Computed values

We ran r2SCAN + spin-orbit coupling on Li2Zr2CoIrSn2 [P-4m2, No. 115] and found that its spin-splitting energy ΔE (VB) is 0.00 meV, its α (VB spin splitting) is 0.05 eV Å, its spin splitting of the conduction band is 28 meV and its spin-splitting parameter α of the conduction band is 0.17 eV Å.

We ran r2SCAN + spin-orbit coupling on Cs3Pb2I3Br4 [Immm, No. 71] and found that its spin-splitting energy ΔE (VB) is 0.00 meV, its α (VB spin splitting) is 0.00 eV Å, its spin splitting of the conduction band is 0.00 meV and its spin-splitting parameter α of the conduction band is 0.00 eV Å.

We ran r2SCAN + spin-orbit coupling on NaPaGeO5 [C2/c, No. 15] and found that its spin-splitting energy ΔE (VB) is 0.00 meV, its α (VB spin splitting) is 0.00 eV Å, its spin splitting of the conduction band is 0.00 meV and its spin-splitting parameter α of the conduction band is 0.00 eV Å.

We ran r2SCAN + spin-orbit coupling on Ag2Ga2TeS3 [C2, No. 5] and found that its spin-splitting energy ΔE (VB) is 16 meV, its α (VB spin splitting) is 0.41 eV Å, its spin splitting of the conduction band is 3 meV and its spin-splitting parameter α of the conduction band is 0.27 eV Å.

We ran r2SCAN + spin-orbit coupling on cubic barium calcium tungstate and found that its spin-splitting energy ΔE (VB) is 0.00 meV, its α (VB spin splitting) is 0.00 eV Å, its spin splitting of the conduction band is 0.00 meV and its spin-splitting parameter α of the conduction band is 0.00 eV Å.

When Ac(OH)2I [P21/m] is calculated with r2SCAN + spin-orbit coupling, the spin-splitting energy ΔE (VB) is 0.00 meV, the α (VB spin splitting) is 0.00 eV Å, the spin splitting of the conduction band is 0.00 meV and the spin-splitting parameter α of the conduction band is 0.00 eV Å.

We ran r2SCAN + spin-orbit coupling on K2NaYF6 [Fm-3m, No. 225] and found that its spin-splitting energy ΔE (VB) is 0.00 meV, its α (VB spin splitting) is 0.00 eV Å, its spin splitting of the conduction band is 0.00 meV and its spin-splitting parameter α of the conduction band is 0.00 eV Å.

When FrK4Cl5 [Immm, No. 71] is calculated with r2SCAN + spin-orbit coupling, the spin-splitting energy ΔE (VB) is 0.00 meV, the α (VB spin splitting) is 0.00 eV Å, the spin splitting of the conduction band is 0.00 meV and the spin-splitting parameter α of the conduction band is 0.00 eV Å.

When RbKHgSe [F-43m, No. 216] is calculated with r2SCAN + spin-orbit coupling, the spin-splitting energy ΔE (VB) is 0.00 meV, the α (VB spin splitting) is 0.08 eV Å, the spin splitting of the conduction band is 6 meV and the spin-splitting parameter α of the conduction band is 0.24 eV Å.

When PdSe2 [P21/c] is calculated with r2SCAN + spin-orbit coupling, the spin-splitting energy ΔE (VB) is 0.00 meV, the α (VB spin splitting) is 0.00 eV Å, the spin splitting of the conduction band is 0.00 meV and the spin-splitting parameter α of the conduction band is 0.00 eV Å.

When Rb3TaPoSe3 [R3m, No. 160] is calculated with r2SCAN + spin-orbit coupling, the spin-splitting energy ΔE (VB) is 0.00 meV, the spin splitting of the conduction band is 5 meV and the spin-splitting parameter α of the conduction band is 0.10 eV Å.

When SrYAgSe3 [C2/m, No. 12] is calculated with r2SCAN + spin-orbit coupling, the spin-splitting energy ΔE (VB) is 0.00 meV, the α (VB spin splitting) is 0.00 eV Å, the spin splitting of the conduction band is 0.00 meV and the spin-splitting parameter α of the conduction band is 0.00 eV Å.

We ran r2SCAN + spin-orbit coupling on KCeBr5 [C2/c] and found that its spin-splitting energy ΔE (VB) is 0.00 meV, its α (VB spin splitting) is 0.00 eV Å, its spin splitting of the conduction band is 0.00 meV and its spin-splitting parameter α of the conduction band is 0.00 eV Å.

We ran r2SCAN + spin-orbit coupling on Fr2TlTaO4 [Imm2, No. 44] and found that its spin-splitting energy ΔE (VB) is 27 meV and its spin splitting of the conduction band is 9 meV.

When C17H18O5 [C2, No. 5] is calculated with r2SCAN + spin-orbit coupling, the spin-splitting energy ΔE (VB) is 0.00 meV and the spin splitting of the conduction band is 0.00 meV.

When Na2SiSe4 [C2/m] is calculated with r2SCAN + spin-orbit coupling, the spin-splitting energy ΔE (VB) is 0.00 meV, the α (VB spin splitting) is 0.00 eV Å, the spin splitting of the conduction band is 0.00 meV and the spin-splitting parameter α of the conduction band is 0.00 eV Å.

We ran r2SCAN + spin-orbit coupling on LaSc(BO3)2 [R-3, No. 148] and found that its spin-splitting energy ΔE (VB) is 0.00 meV, its α (VB spin splitting) is 0.00 eV Å, its spin splitting of the conduction band is 0.00 meV and its spin-splitting parameter α of the conduction band is 0.00 eV Å.

When indium(III) chloride [C2/m, No. 12] is calculated with r2SCAN + spin-orbit coupling, the spin-splitting energy ΔE (VB) is 0.00 meV, the α (VB spin splitting) is 0.00 eV Å, the spin splitting of the conduction band is 0.00 meV and the spin-splitting parameter α of the conduction band is 0.00 eV Å.

We ran r2SCAN + spin-orbit coupling on C12H13NO2 [P21, No. 4] and found that its spin-splitting energy ΔE (VB) is 0.00 meV and its spin splitting of the conduction band is 0.00 meV.

When Cs3NaZn2H8 [P-3m1] is calculated with r2SCAN + spin-orbit coupling, the spin-splitting energy ΔE (VB) is 0.00 meV, the α (VB spin splitting) is 0.00 eV Å, the spin splitting of the conduction band is 0.00 meV and the spin-splitting parameter α of the conduction band is 0.00 eV Å.

We ran r2SCAN + spin-orbit coupling on Ba2I3Br [C2/m] and found that its spin-splitting energy ΔE (VB) is 0.00 meV, its α (VB spin splitting) is 0.00 eV Å, its spin splitting of the conduction band is 0.00 meV and its spin-splitting parameter α of the conduction band is 0.00 eV Å.

We ran r2SCAN + spin-orbit coupling on C13H18BrNO2 [P-1, No. 2] and found that its spin-splitting energy ΔE (VB) is 0.00 meV, its α (VB spin splitting) is 0.00 eV Å, its spin splitting of the conduction band is 0.00 meV and its spin-splitting parameter α of the conduction band is 0.00 eV Å.

When K3RhO3 [P-1, No. 2] is calculated with r2SCAN + spin-orbit coupling, the spin-splitting energy ΔE (VB) is 0.00 meV, the α (VB spin splitting) is 0.00 eV Å, the spin splitting of the conduction band is 0.00 meV and the spin-splitting parameter α of the conduction band is 0.00 eV Å.

When Rb4In2S5 [P-1] is calculated with r2SCAN + spin-orbit coupling, the spin-splitting energy ΔE (VB) is 0.00 meV, the α (VB spin splitting) is 0.00 eV Å, the spin splitting of the conduction band is 0.00 meV and the spin-splitting parameter α of the conduction band is 0.00 eV Å.